Computed values

GaMe3 adsorbed on bare NiSi(010), in the setting Pnma, whose b is the shortest axis, adsorbed without dissociation, 0.89/nm² by r²SCAN+rVV10 (remark: the thin slab distorts; the surface is metastable, as it has a lower form; at best metastable, as a reacted form is lower in r2SCAN+rVV10) → shortest bond from adsorbate Ga to surface Ni 2.50 Å, shortest bond from adsorbate C to surface Ni 2.10 Å, largest change in Ga-C bond length on adsorption 0.257 Å, largest change in C-H bond length on adsorption 0.011 Å